PET-OMAD-S (machine-learned potential) predicts that the lead titanium tin oxide PbTi2SnO6 (P4mm) has a volume of 12.8 Å³/atom.
PBEsol gives BaB2ZrO6 (R-3) (-2% isotropic strain within the (0001) plane) a strain normal to the (0001) plane of 3.546 %.
r2SCAN gives CuBiS2 (R-3m) an energy of formation of -0.23 eV/atom. Measurements on CuBiS2 (Pnma) find a formation enthalpy of -138.2 kJ/mol, or -0.3581 eV/atom (298 K, EMF).
MACE-MPA-0 (machine-learned potential) gives the barium cadmium tin hydride BaCdSnH2 (P3m1) a shear modulus (Hill average) of 22.03 GPa, a Young's modulus (Hill average) of 53.93 GPa, an elastic constant C11 of 80.28 GPa, an elastic constant C12 of 30.99 GPa, an elastic constant C13 of 20.32 GPa and an elastic constant C33 of 30.18 GPa.
rigid-ion Morse (force field) predicts that the calcium strontium tin oxide CaSrSn2O6 (P4/mmm) has a volume of 13.2 Å³/atom.
PBEsol predicts that the scandium aluminum nitride ScAlN2 (Cm) has a calculated band gap of 0.73 eV.
optB88-vdW predicts that W2Mo2Se5Te3 (P3m1) has a calculated smallest direct gap of 0.859 eV.
PBEsol predicts that the hafnium niobium titanium oxide HfNb2TiO8 (Cmm2) has a longest distance from Hf to its first shell of neighbours of 2.082 Å.
PBEsol gives the barium titanium oxide Ba3TiO5 (I4/mcm) a lattice constant a of 7.258 Å, a lattice constant c of 11.84 Å, a density of 5.747 g/cm³ and a mean distance to the nearest neighbour of 2.218 Å.
PET-OMAD-S (machine-learned potential) gives SnGe3Si2N8 (Pm) a shear modulus (Hill average) of 76.44 GPa, a Young's modulus (Hill average) of 198.5 GPa, a Poisson's ratio (Hill average) of 0.298, a Vickers hardness (empirical estimate) of 11.54 GPa, a longitudinal speed of sound in a polycrystal of 7.394 km/s and a transverse speed of sound in a polycrystal of 3.966 km/s.
PBE predicts that Ga3AlP3As (Cm) (+1.5% isotropic strain within the (001) plane) has a calculated smallest direct gap of 1.144 eV.
SCAN gives the manganese iron antimonide MnFeSb (P-62m) (remark: doubtful: it includes the strain energy of another functional's geometry) an energy of formation of 0.11 eV/atom.
SevenNet-0 (machine-learned potential) gives tetragonal BTO (-3% strain along [001], no Poisson relaxation) an energy relative to the unstrained cell of 3.343 meV/atom and a uniaxial stress, positive in tension of -2.761 GPa.
PET-OMAD-S (machine-learned potential) gives the niobium tungsten molybdenum silicide NbW2Mo2Si10 (Fmmm) a volume of 13.5 Å³/atom.
PET-OMat-S (machine-learned potential) gives CSi3 (P-4m2) a bulk modulus of 124 GPa.
revPBE+D3(BJ) predicts that akimotoite (magnesium metasilicate) has a calculated band gap of 5.98 eV. Experimentally, MgSiO3 (enstatite, Pbca) has a band gap of 8.8 eV (300 K, normal-incidence specular reflectance).
PBEsol predicts that PtNi3SiGe3 (Pm) ([001] axis strained uniaxially by -2.4%) has a volume of 13.5 Å³/atom.
MACE-MPA-0 (machine-learned potential) predicts that ZrNiSi2 (Pmc21) (+1.5% biaxial strain in the (100) plane) has a volume of 15.2 Å³/atom.
PBEsol predicts that Ag2Ga2SeS3 (P1) (+2.4% biaxial strain in the (001) plane, other dimensions held) has a mean distance to the nearest neighbour of 2.361 Å, a shortest distance from Ga to its first shell of neighbours of 2.188 Å and a longest distance from Ga to its first shell of neighbours of 2.632 Å.
PBE0 gives Si2GeSn (Pmm2) a calculated band gap of 1.31 eV.
PBE predicts that the copper germanide Cu2Ge (P6_3/mmc) (under 6 GPa) has a lattice constant a of 4.183 Å, a lattice constant c of 5.226 Å, a density of 8.375 g/cm³, a mean distance to the nearest neighbour of 2.481 Å and a mean distance from the Ge site to its 11 nearest neighbours of 2.632 Å.
PBEsol+D3 predicts that antimony sulfide (C2/m) (remark: doubtful: it includes the strain energy of another functional's geometry) has an energy of formation of -0.37 eV/atom. In experiments on Sb2S3 (Pnma), the formation enthalpy is -35.7 kcal/mol (291 K).
GFN1-xTB (tight binding) predicts that Al5P3As2 (Cm) has an elastic Debye temperature of 410.9 K.
r2SCAN gives Al4P3As (Amm2) a calculated band gap of 1.67 eV.